Calculations on SnIn₂CdO₆ in R3, No. 146 with r²SCAN (on a learned potential's structures, which DFT didn't relax again where its forces were small, with any size correction from that potential's own relaxations) yield a migration barrier Em for 3D O diffusion by the vacancy mechanism of 1.19 eV.